- ScAgCd2 (Fm-3m), (111)-plane biaxial strain: +1.6%: SevenNet-l3i5 (machine-learned potential) E(ε) − E(0) 3.509 meV per atom, ⟨σ∥⟩ (tension positive) 1.711 GPa
- ScGaAl2N4 (P-42m), -4.5% uniaxial deformation along [001]: AM05 E(ε) − E(0) 7.867 meV per atom, uniaxial stress σ (positive in tension) -4.281 GPa
- GaAl5P5As (Cm), (001)-plane biaxial strain: +2%: GFN1-xTB (tight binding) E(ε) − E(0) 7.160 meV per atom, ⟨σ∥⟩ (tension positive) 2.603 GPa
- chalcopyrite ZnSnAs2 (I-42d), -1% biaxial strain in the (001) plane: r2SCAN E(ε) − E(0) 1.566 meV per atom, ⟨σ∥⟩ (tension positive) -0.996 GPa
- MgGaAlSeS2Te (P1), +0.8% biaxial strain in the (001) plane: r2SCAN+SOC E(ε) − E(0) 0.456 meV per atom, ⟨σ∥⟩ (tension positive) 0.353 GPa
- Hg2Mg2Se3Te (P-4m2), (100)-plane biaxial strain: +1.6%: PBEsol E(ε) − E(0) 3.114 meV per atom, ⟨σ∥⟩ (tension positive) 1.098 GPa
- RbCd4P2As (R-3m), +1.5% biaxial strain parallel to (0001), zero out-of-plane strain: r2SCAN E(ε) − E(0) 4.412 meV per atom, ⟨σ∥⟩ (tension positive) 1.745 GPa
- MoPt (Pmma), (010)-plane biaxial strain: -2.4%: MEAM (force field) E(ε) − E(0) 32.39 meV per atom, ⟨σ∥⟩ (tension positive) -15.85 GPa
- BaPdZn2Si (I4mm), strained +1.5% in shear between [110] and [001]: SevenNet-l3i5 (machine-learned potential) E(ε) − E(0) 0.434 meV per atom, τ 0.432 GPa
- SrZnO2 (R-3m), +2% biaxial strain in the (10-10) plane: PBEsol E(ε) − E(0) 6.250 meV per atom, ⟨σ∥⟩ (tension positive) 2.686 GPa
- CsTlO2 (R-3m), -1.5% biaxial strain in the (0001) plane: r2SCAN E(ε) − E(0) 4.839 meV per atom, ⟨σ∥⟩ (tension positive) -2.897 GPa
- Rb2MgGeTe4 (I-42m), (100)-plane biaxial strain: +0.8%: r2SCAN E(ε) − E(0) 0.601 meV per atom, ⟨σ∥⟩ (tension positive) 0.332 GPa
- zircon-type lutetium phosphate, +3% uniaxial deformation along [001]: r2SCAN+D4 E(ε) − E(0) 9.678 meV per atom, uniaxial stress σ (positive in tension) 8.808 GPa
- Mg2HgZn2Te5 (R3m), strained +4.5% in shear between [0001] and [11-20]: r2SCAN E(ε) − E(0) 2.776 meV per atom, τ 0.618 GPa
- cubic zirconium carbide, +1% uniaxial deformation along [111]: CHGNet 0.3.0 (machine-learned potential) E(ε) − E(0) 0.989 meV per atom, uniaxial stress σ (positive in tension) 2.440 GPa
- Al3PAs2 (P3m1), +1% uniaxial strain along [1-100]: PET-OMAD-S (machine-learned potential) E(ε) − E(0) 0.678 meV per atom, uniaxial stress σ (positive in tension) 1.002 GPa
- CsHO (Cmc21), +3% biaxial strain in the (001) plane, other dimensions held: MACE-MPA-0 (machine-learned potential) (remark: doubtful) E(ε) − E(0) 1.918 meV per atom, ⟨σ∥⟩ (tension positive) 0.299 GPa
- TiPdGe (P-62m), +2.4% biaxial strain in the (0001) plane: SevenNet-0 (machine-learned potential) E(ε) − E(0) 4.584 meV per atom, ⟨σ∥⟩ (tension positive) 1.797 GPa
- ZnAlAsSe (R3m), (0001)-plane biaxial strain: -0.5%: PBEsol E(ε) − E(0) 0.666 meV per atom, ⟨σ∥⟩ (tension positive) -0.733 GPa
- GaSb (gallium antimonide), (111)-plane biaxial strain: -1.2%: PET-MAD-S 1.6+D3(BJ) (machine-learned potential) E(ε) − E(0) 2.969 meV per atom, ⟨σ∥⟩ (tension positive) -1.438 GPa
- Cd2SnO4 (cadmium stannate) (Pbam), (100)-plane biaxial strain: -2.4%: r2SCAN E(ε) − E(0) 11.80 meV per atom, ⟨σ∥⟩ (tension positive) -6.364 GPa
- α-B (R-3m), +1.5% uniaxial strain along [11-20], other dimensions held: r2SCAN E(ε) − E(0) 2.134 meV per atom, uniaxial stress σ (positive in tension) 6.378 GPa
- CaBi2O6 (P-31m), +1% biaxial strain parallel to (0001), zero out-of-plane strain: MACE-MPA-0 (machine-learned potential) E(ε) − E(0) 2.631 meV per atom, ⟨σ∥⟩ (tension positive) 2.663 GPa
- In5As2Sb3 (Imm2), -1.5% biaxial strain in the (001) plane: PBEsol E(ε) − E(0) 2.938 meV per atom, ⟨σ∥⟩ (tension positive) -0.999 GPa